DFT results

PET-OMat-S (machine-learned potential) run on Pb3ZnSe4 (P4/mmm) finished: ΔH_f = -0.46 eV per atom
SevenNet-l3i5+D3(BJ) (machine-learned potential) run on K₂FeGeTe₄ (I-42m, #121), [001] axis strained uniaxially by +0.5% finished: strain energy per atom = 0.082 meV per atom, uniaxial stress (tension positive) = 0.174 GPa